DFT results

| crystal | space group | case | functional | calculated direct band gap [eV] | measured |
|---|---|---|---|---|---|
| ScInSe2O6F2 | Pm, no. 6 | - | DFT-PBEsol | 3.607 | - |
| KRb2InCl6 | R-3, no. 148 | - | DFT-HSE06 | 5.242 | - |
| TeOF2 | Pca21 | - | rVV10 | 3.058 | - |
| Sc4Se5S | Pm, no. 6 | - | DD-RSH-CAM | 2.219 | - |
| ScAlN2 | R3m | +3% uniaxial strain along [0001], other dimensions held | GLLB-SC | 5.441 | - |
| HgCdZn6Se8 | P-42m | - | DFT (LDA) | 0.578 | - |
| 6H-carborundum | - | - | LC-ωPBE | 9.181 | SiC (3C, F-43m): smallest direct gap 5.8 eV (X5v-X1c critical point transition, assigned with band calculation, reflectivity) |
| YCuOS | P4/nmm, no. 129 | P = 5 GPa | DD-RSH-CAM | 3.627 | - |